DFT results

* gas-phase dissociative ionization e⁻ + Nb(NtBu)Br3 → NbBr3 + NtBu⁺ (rearranged) + 2 e⁻: r2SCAN-D4//ωB97X-D3(BJ) (remark: not checked against measurements; the double hybrid and the other functionals disagree) thermochemical onset at 0 K 11.48 eV
* process SiFClI2(g) + e⁻ → SiFI2(g) + Cl⁺(g) + 2e⁻: PBE0-D3(BJ)//ωB97X-D3(BJ) (remark: not checked against measurements) thermochemical onset at 0 K 17.40 eV